Formula	Space group	Theory	Result
tetragonal VAu4	No. 87	r²SCAN	enthalpy of formation -0.09 eV per atom
Sc2BiP	P63/mmc	r²SCAN	bulk elastic modulus 80 GPa
rhombohedral La4Ti3O12	No. 148	r²SCAN+rVV10	shear modulus μ 82 GPa; Young's modulus E 212 GPa
hexagonal Ta2GeC	No. 194	r²SCAN	V/N 14.1 Å³/atom